crystal	symmetry	case	theory	remark	result
amorphous HfO2 on amorphous SiO2	-	Hf atom (bonded to 8 O at 2.10 to 2.42 Å; 4.6 Å from the defect's centre; 2.0 Å into the amorphous HfO2 from the interface) at interstitial O (charge +2; 5.4 Å into the amorphous HfO2 from the interface) in a stack	HSE06 ΔSCF	atoms' shifts narrowly missed their lab check; one small model of the interface; includes a wider rearrangement of the stack; the frozen core made Hf's shifts 21% too large in test molecules	Hf 4f core-level shift with respect to the mean binding energy in the interior of a-HfO2 without the defect 0.45 eV
monoclinic HfO2	P21/c	Nb on Hf's site next to S on O's site, charge +1, on the O site with 3 Hf at 2.04 to 2.14 Å, atom: Hf with 6 O at 2.03 to 2.25 Å and 1 S at 2.57 Å, 2.6 Å from the defect	r²SCAN ΔSCF	such values missed their lab check, which had only other elements; the frozen core may make Hf's shifts 10 to 20% too large	ΔBE(Hf 4f) vs. defect-free bulk 0.14 eV; Hf 4f BE shift due to initial-state effects, relative to the perfect lattice 0.29 eV; final-state contribution to the Hf 4f core-level shift relative to the perfect crystal -0.15 eV
HfO2/SiO2 gate stack on Si(110)	-	Hf atom (bonded to 1 H at 1.84 Å and 5 O at 1.92 to 2.30 Å; bonded to the added H; 2.0 Å into the amorphous HfO2 from the SiO2/HfO2 interface nearest the channel's lower face) at interstitial H (charge -1; 0.3 Å into the amorphous HfO2 from the SiO2/HfO2 interface nearest the channel's lower face) in a stack	r²SCAN ΔSCF on HSE06 geometries	atoms' shifts narrowly missed their lab check; one small model of the interface; without the defect, a final state kept from drawing electrons into an empty level; a final state kept from drawing electrons into an empty level; the frozen core made Hf's shifts 21% too large in test molecules	defect-induced shift in the Hf 4f binding energy of the same atom -0.98 eV